Calculated properties

SnGe₂Si₃N₈ [Pm] by PBEsol → lattice constant a 7.867 Å, cell parameter along the b axis 3.045 Å, unit-cell parameter c 7.996 Å
KCuZrS3 [Cmcm], Zn substituting for Cu, 1 in 6 by PBE → lattice constant a 3.748 Å, unit-cell parameter c 9.872 Å, average of the 4 shortest interatomic distances from the doping site 2.320 Å, ΔV/V (per-atom volumes) 0.508 %
ZnSnSi2O7 [C2], Ge substituting for Si, 1 in 6 by PBEsol → lattice constant a 6.557 Å, cell parameter along the b axis 8.373 Å, unit-cell parameter c 4.748 Å, average of the 4 shortest interatomic distances from the doping site 1.762 Å, ΔV/V (per-atom volumes) 1.411 %
InAl2N2P [P3m1] by r²SCAN → lattice constant a 3.481 Å, unit-cell parameter c 8.705 Å